According to r2SCAN ΔSCF on r2SCAN+rVV10 geometries, a Si atom (in SiH3; bonded to 3 H, and to Si of the surface) of reacted SiH3Cl (split into SiH3 (on Si) and Cl (on Si)) on bare Si(100), with buckled dimers (p(2×2)) (coverage 0.85 per nm²) (remark: its lab check passed, but had no case like this; other products may be lower) has a Si 2p3/2 binding energy (referenced to the vacuum level of the adsorbate-free surface, calibrated to one measured line) of 105.16 eV, a Si 2p3/2 CLS relative to the substrate component of 0.92 eV, a Si 2p3/2 core-level shift excluding final-state screening, relative to the same line of the substrate of -0.29 eV and a screening component of the substrate-referenced silicon 2p3/2 binding-energy shift of 1.21 eV.